First-principles data

tetragonal V2Fe (No. 139) by PET-OMat-S (machine-learned potential) => softest optical mode frequency at q = 0 (negative if unstable) 189.8 cm⁻¹
TlNa2AgO2 (I4/mmm) by DFT-LDA => softest optical mode frequency at q = 0 (negative if unstable) -40.13 cm⁻¹
monoclinic C3H3BrN2Se3 (No. 11) by MACE-MPA-0+D3(BJ) (machine-learned potential) (remark: doubtful: it relaxed to a cell whose proportions differ from the given one's by over 8%) => softest optical mode frequency at q = 0 (negative if unstable) 22.98 cm⁻¹
PuRh3 (Pm-3m), +3.6% biaxial strain in the (111) plane, other dimensions held by DFT (PBEsol) => softest optical mode frequency at q = 0 (negative if unstable) 53.96 cm⁻¹
monoclinic Mn2NbS4 (No. 12) by SevenNet-0 (machine-learned potential) => softest optical mode frequency at q = 0 (negative if unstable) 92.84 cm⁻¹
tetragonal Y3Co2Zn (No. 123) by PET-OMat-S (machine-learned potential) => softest optical mode frequency at q = 0 (negative if unstable) 57.91 cm⁻¹
rhombohedral Ag2ScAlO4 (No. 166) by SevenNet-l3i5 (machine-learned potential) => softest optical mode frequency at q = 0 (negative if unstable) 21.33 cm⁻¹
orthorhombic InBPSb (No. 17) by DFT (PBEsol) => softest optical mode frequency at q = 0 (negative if unstable) -95.06 cm⁻¹
tetragonal Pd4Cd3Al (No. 139) by DFT (PBEsol) => softest optical mode frequency at q = 0 (negative if unstable) 92.71 cm⁻¹
tetragonal TaCo2In (No. 123) by PET-OMat-S (machine-learned potential) => softest optical mode frequency at q = 0 (negative if unstable) 92.42 cm⁻¹
InF3 (R-3c), -1.5% biaxial strain in the (0001) plane by DFT (PBEsol) => softest optical mode frequency at q = 0 (negative if unstable) 111.8 cm⁻¹, orientationally averaged electronic relative permittivity ε_r,∞ 2.371, mean long-wavelength refractive index 1.540, refractive index difference n_e − n_o 0.021; vs observed: unstrained InF3 (R-3c): refractive index = 1.453 (at 589 nm)
orthorhombic TaAu2 (No. 71) by DFT (PBEsol) => softest optical mode frequency at q = 0 (negative if unstable) 87.10 cm⁻¹